Calculated properties

Task: estimate the PBEsol result for Sr2AuIn3 (0 1 0) (No. 8) (thickness t = 4.9 Å).
Answer: average DOS within approximately ±0.2 eV of the Fermi level 0.783 states/eV per atom